compound  space group  case  method  remark  result
A-site-ordered perovskite YCr₄Cu₃O₁₂  -  -  SevenNet-l3i5 (machine-learned potential)  -  polycrystalline longitudinal elastic wave velocity vl 7.283 km s⁻¹; transverse sound velocity vt of the polycrystalline aggregate 3.690 km s⁻¹; Debye temperature ΘD from the average sound velocity 569.3 K
orthorhombic Ce₂Ag₂O₂TeS  Imma, orthorhombic  -  MACE-MPA-0 (machine-learned potential)  -  lowest ω_opt(Γ) (< 0 if imaginary) -37.44 cm⁻¹
rhombohedral NiPbF₆  R-3, rhombohedral  -  HSE06  -  calculated electronic band gap 3.37 eV
La2CuIrAs2O2  P-4m2  -3% biaxial strain in the (001) plane  r2SCAN  -  a-axis length 4.022 angstrom; cell parameter along the c axis 8.830 angstrom; mass per unit volume 8.317 g/cm^3; average nearest-neighbor distance ⟨dNN⟩ 2.401 angstrom; minimum first-shell coordination distance d_min of Ir 2.436 angstrom; distance from iridium to the furthest atom in its first coordination sphere 2.436 angstrom
monoclinic Pb₂ZnO₂Cl₂  C2/m, monoclinic  -  rev-vdW-DF2  -  harmonic mean of the directional hole effective masses 1.064 m0
CdHgZn2S4  I-42m  -  GLLB-SC  -  harmonic mean of the directional hole effective masses 0.348 m0
rhombohedral ordered In₀.₁₂₅Sc₀.₈₇₅N  R-3m, rhombohedral  -  SevenNet-0 (machine-learned potential)  -  second-order elastic constant C44 84.15 GPa; ν_VRH 0.275; polycrystalline longitudinal elastic wave velocity vl 7.842 km s⁻¹; transverse sound velocity vt of the polycrystalline aggregate 4.371 km s⁻¹; Debye temperature ΘD from the average sound velocity 639.4 K
monoclinic IrBi₂  C2/m, monoclinic  -  PBEsol  -  density of electronic states g(E) within roughly 0.2 eV on either side of the Fermi level 0.517 states/eV per atom; G_Hill 16.12 GPa; E_VRH 43.83 GPa; ν_VRH 0.359; polycrystalline longitudinal elastic wave velocity vl 2.340 km s⁻¹; transverse sound velocity vt of the polycrystalline aggregate 1.096 km s⁻¹
orthorhombic TiNb₂Ge  Cmcm, orthorhombic  -  PBEsol  -  cell volume per atom 16.3 A^3/atom
trigonal Ca₂Ni₃CuSnSi  P3m1, trigonal  -  r2SCAN  -  bulk modulus B 73 GPa
monoclinic C₇H₁₂Cl₆N₆O₆  C2, monoclinic  under 2 GPa pressure  HSE06+D3(BJ)  -  lowest ω_opt(Γ) (< 0 if imaginary) 52.43 cm⁻¹
KAsTi2O6  Amm2  at 6 GPa  WC  doubtful  average electron effective mass 0.95 m0
rhombohedral Sc₂FeVO₆  R3, rhombohedral  -  r2SCAN  doubtful  density of electronic states g(E) within roughly 0.2 eV on either side of the Fermi level 0.653 states/eV per atom; electron spin polarization in an energy window around EF 22.65 %
orthorhombic CaMg₂MnSe₄  Fmmm, orthorhombic  -  MN15  -  maximum local spin moment 4.487 μ_B
hexagonal LaSH  P-6m2, hexagonal  under 6 GPa pressure  DD-r2SCANH  -  calculated electronic band gap 3.12 eV
tetragonal Ir₈Ni  I4/mmm, tetragonal  under 10 GPa pressure  r2SCAN  -  change in cell volume -2.588 %
tetragonal Hf₂VRu  P4/mmm, tetragonal  at the lattice parameters of Hf₂TaRu  WC  -  density of electronic states g(E) within roughly 0.2 eV on either side of the Fermi level 1.319 states/eV per atom; Fermi-surface average of vF 3.091 10⁵ m/s
rhombohedral Ge₄P₅N₃  R3, rhombohedral  -  LDA  -  calculated electronic band gap 0.00 eV
cubic V₃CuN  Pm-3m, cubic  -  HSE06  -  density of electronic states g(E) within roughly 0.2 eV on either side of the Fermi level 0.603 states/eV per atom
hexagonal CoIn₂  P6₂22, hexagonal  under 7.5 GPa pressure  HSE06  -  calculated electronic band gap 0.00 eV
tetragonal W₈Pt  I4/mmm, tetragonal  under 16 GPa pressure  r2SCAN  -  a-axis length 9.294 angstrom; cell parameter along the c axis 3.179 angstrom; mass per unit volume 20.15 g/cm^3; average nearest-neighbor distance ⟨dNN⟩ 2.678 angstrom; minimum first-shell coordination distance d_min of W 2.646 angstrom; distance from tungsten to the furthest atom in its first coordination sphere 3.179 angstrom
monoclinic W₃MoGe₂Si₆  Pm, monoclinic  [010] axis strained uniaxially by +2%  r2SCAN  -  density of electronic states g(E) within roughly 0.4 eV on either side of the Fermi level 0.125 states/eV per atom; energy difference ΔE with respect to the unstrained lattice 7.031 meV per atom; uniaxial stress σ (positive in tension) 8.193 GPa
tetragonal ordered W₁.₅Mo₁.₅Pt  P-4m2, tetragonal  biaxially strained by +2.4% in the (001) plane  PET-OMat-S (machine-learned potential)  -  energy difference ΔE with respect to the unstrained lattice 10.09 meV per atom; ⟨σ∥⟩ (tension positive) 4.052 GPa
C3H20N4Se10  Fmm2  on the lattice of C3H20N4S10  r2SCAN+rVV10  -  average electron effective mass 0.90 m0